Computed values

[SevenNet-0 (machine-learned potential)] LaY5As6 (space group #12), (010) surface plane, 18.5 Å thin film: specific surface energy = 1.24 J/m²
[DFT (LDA)] Sn2Ge3SeTe4 (space group Cm), neutral Te vacancy (site 3 of 4), 30-atom cell: calculated energy separation between the highest filled and lowest empty states = 0.000 eV
[SCAN] TaAlCo2Cu2 (space group #44): density of states within about 0.4 eV of the Fermi energy = 0.645 states/eV per atom
[DFT-r2SCAN] MgCdSeTe (space group #9): electron band mass = 0.16 mₑ
[DFT-HSE06] CaZn2GaAl (space group #44), (100) surface plane, 10.2 Å thin film (remark: doubtful): density of states within about 0.2 eV of the Fermi energy = 0.320 states/eV per atom
[DFT-r2SCAN] SrMg5In2 (space group #71), Al incorporated on the In sublattice (Al_In), 1/6 substitution: density of states within about 0.4 eV of the Fermi energy = 0.356 states/eV per atom
[LAK] TiRu2RhAl2 (space group P4mm): density of states within about 0.4 eV of the Fermi energy = 0.348 states/eV per atom
[DFT-r2SCAN] Pt2Te3 (space group #167): lattice constant a = 6.915 Å, c = 18.18 Å